Calculated properties

Compound & Symmetry & Case & Functional & Remark & Result \\
\hline
ordered Ga0.875Al0.125As & #216 & Fe substituting for Ga, ordered alloy, 24g, 4 As first neighbours averaging 2.46 Å, elemental-reservoir limit with zero chemical potential offsets & hybrid DFT (HSE06) & a hybrid suits this metal reservoir poorly; not checked against measurements & formation energy with the Fermi level at midgap 1.01 eV; favored charge state for the Fermi level at the gap center -1 e; energy of formation for net charge 0 with the electron chemical potential at the VBM 1.34 eV; energy of formation for net charge -1 with the electron chemical potential at the VBM 1.75 eV \\
zinc blende CdS & #216 & K in an interstitial position, chemical potentials referenced to the elemental phases & r²SCAN with HSE06 band edges & a lower state may be missing; not checked against measurements & formation energy with the Fermi level at midgap -0.20 eV; favored charge state for the Fermi level at the gap center 1 e \\
ordered Mg0.75Cd0.25Te & #215 & Na in an interstitial position, ordered compound, μi set to the pure elements & r²SCAN+rVV10 with HSE06 band edges & a lower state may be missing; not checked against measurements & formation energy with the Fermi level at midgap -0.69 eV; favored charge state for the Fermi level at the gap center 1 e \\
ordered In0.25Al0.75As & #215 & Au substituting for Al, ordered compound, μi set to the pure elements & rev-vdW-DF2 with HSE06 band edges & not checked against measurements & formation energy with the Fermi level at midgap 2.37 eV; favored charge state for the Fermi level at the gap center -1 e \\
ordered Mg0.25Zn0.75Se & #215 & P substituting for Se, ordered compound, μi set to the pure elements & rev-vdW-DF2 with HSE06 band edges & not checked against measurements & formation energy with the Fermi level at midgap 1.71 eV; favored charge state for the Fermi level at the gap center -1 e \\
B4C & #8 & Te substituting for C, at the 2a Wyckoff position, CN = 6 (B), d_avg = 1.74 Å, Δμi = 0 for all exchanged species, referenced to the pure elements & hybrid DFT (HSE06) & not checked against measurements & formation energy with the Fermi level at midgap 8.27 eV; favored charge state for the Fermi level at the gap center 2 e; energy of formation for net charge +2 with the electron chemical potential at the VBM 4.46 eV; energy of formation for net charge 0 with the electron chemical potential at the VBM 8.69 eV; energy of formation for net charge -2 with the electron chemical potential at the VBM 14.20 eV \\
ordered AlSb0.125As0.875 & #216 & O substituting for As, ordered alloy, 24g, 4 Al first neighbours averaging 2.47 Å, elemental-reservoir limit with zero chemical potential offsets & rev-vdW-DF2 with HSE06 band edges & not checked against measurements & formation energy with the Fermi level at midgap -1.90 eV; favored charge state for the Fermi level at the gap center 1 e \\
ordered Hf0.5Zr0.5O2 & #65 & Sc substituting for Zr, chemical potentials referenced to the elemental phases & r²SCAN with HSE06 band edges & not checked against measurements & formation energy with the Fermi level at midgap 0.64 eV; favored charge state for the Fermi level at the gap center -1 e \\